formula  symmetry  expt.  theory  remark  result
cubic Ba2CrUO6  Fm-3m  -  HSE06  -  maximum absolute site-projected moment within Cr spheres 2.47 μB; maximum absolute site-projected moment within U spheres 0.87 μB
tetragonal InHfIrO6  P42nm  -  HSE06  -  maximum absolute site-projected moment within Ir spheres 0.89 μB; maximum absolute site-projected moment within O spheres 0.15 μB
monoclinic KLi2MoF6  C2  -  HSE06  -  maximum absolute site-projected moment within Mo spheres 1.75 μB
orthorhombic MgPdIr2O6  Cmmm  -  HSE06  -  maximum absolute site-projected moment within Ir spheres 0.49 μB
RbCrCl3  P-1  -  HSE06  -  maximum absolute site-projected moment within Cr spheres 3.42 μB
donpeacorite (MgMnSi2O6)  -  -  HSE06  -  maximum absolute site-projected moment within Mn spheres 4.18 μB
tetragonal V2S  P4/nmm  -  HSE06  -  maximum absolute site-projected moment within V spheres 1.26 μB
orthorhombic LiCoAsO4 (lithium cobalt arsenate)  Pnma  -  HSE06  -  maximum absolute site-projected moment within Co spheres 2.63 μB
rhombohedral NaBa3FeO6  R-3c  -  HSE06  -  maximum absolute site-projected moment within Fe spheres 2.87 μB
Ba2MnGe2O7  P-421m  -  HSE06  -  maximum absolute site-projected moment within Mn spheres 4.08 μB
trigonal Cs2LiCrI6  P-3m1  -  HSE06  -  maximum absolute site-projected moment within Cr spheres 3.20 μB
CuCoCrF6  P-31c  -  HSE06  -  maximum absolute site-projected moment within Co spheres 2.66 μB; maximum absolute site-projected moment within Cr spheres 2.47 μB
monoclinic ZrV2F8  C2/m  -  HSE06  -  maximum absolute site-projected moment within V spheres 2.27 μB
trigonal PdIr2O6  P321  -  HSE06  -  maximum absolute site-projected moment within Ir spheres 0.46 μB; maximum absolute site-projected moment within O spheres 0.15 μB
trigonal RbMnPuBr6  P-31c  -  HSE06  -  maximum absolute site-projected moment within Pu spheres 4.79 μB; maximum absolute site-projected moment within Mn spheres 4.57 μB
cubic La2NiMnO6 (lanthanum nickel manganese oxide)  Fm-3m  La2NiMnO6 (double perovskite): ordered moment 3 μB (ceramic, for Mn, neutron diffraction), ordered moment 1.9 μB (ceramic, for Ni, neutron diffraction)  HSE06  -  maximum absolute site-projected moment within Mn spheres 2.70 μB; maximum absolute site-projected moment within Ni spheres 1.64 μB
orthorhombic TbMn2O5  Pbam  TbMn2O5 (phase not stated): ordered moment 3.94 μB (for Mn, 1.5 K, Mn3+ site, helical order, neutron diffraction)  HSE06  4f moments left out  maximum absolute site-projected moment within Mn spheres 3.27 μB
CaLa3N4  Pm-3m  -  HSE06  -  maximum absolute site-projected moment within N spheres 0.33 μB
triclinic MnSnGe2Br8  P-1  -  HSE06  -  maximum absolute site-projected moment within Mn spheres 4.54 μB
triclinic Rb4(O2)3 (rubidium sesquioxide)  P1  -  HSE06  -  maximum absolute site-projected moment within O spheres 0.29 μB
NaLiCoCl4  C2  -  HSE06  -  maximum absolute site-projected moment within Co spheres 2.62 μB
trigonal LaMo(PO4)2  P-3m1  -  HSE06  -  maximum absolute site-projected moment within Mo spheres 1.74 μB
monoclinic Au2ScO4  C2/c  -  HSE06  -  maximum absolute site-projected moment within Au spheres 0.48 μB; maximum absolute site-projected moment within O spheres 0.13 μB
orthorhombic Ba2AgF8  Immm  -  HSE06  -  maximum absolute site-projected moment within F spheres 0.48 μB